w-AlN; WC; computed band gap 4.1 eV [lab value: band gap = 6.2 eV (wurtzite, 298 K)]